## α-quartz SiO2 (P3221), B on Si's site, charge +1, spin 1, about C2 symmetry, nucleus: O with 1 B at 1.41 Å and 1 Si at 1.66 Å, 2.2 Å from the atom with the most spin, mean of 2 alike
hybrid DFT (HSE06) results
remark: a lower, rearranged state exists; HSE06, which gave the structure, may spread the hole too far
isotropic ¹⁷O hyperfine coupling a: -26.4 MHz
axial ¹⁷O hyperfine coupling b (A∥ = a + 2b): -26.7 MHz
quadrupole coupling eQVzz/h of ¹⁷O: 6.30 MHz
field-gradient asymmetry η: 0.67
net spin on the atom (in its Voronoi cell): 0.341 electrons
net s spin on the atom (in its PAW sphere): 0.009 electrons

## monoclinic HfO2 (P21/c), Sn on Hf's site next to a vacancy of O, charge +1, spin 1/2, on the O site with 3 Hf at a mean 2.08 Å, about C1 symmetry, nucleus: O with 2 Hf at 2.01 to 2.07 Å and 1 Sn at 2.17 Å, 2.17 Å from the atom with the most spin
hybrid DFT (HSE06) results
remark: this charge is never the stable one
isotropic ¹⁷O hyperfine coupling a: -58.3 MHz
axial ¹⁷O hyperfine coupling b (A∥ = a + 2b): -18.1 MHz
quadrupole coupling eQVzz/h of ¹⁷O: -2.58 MHz
field-gradient asymmetry η: 0.80
net spin on the atom (in its Voronoi cell): 0.116 electrons
net s spin on the atom (in its PAW sphere): 0.007 electrons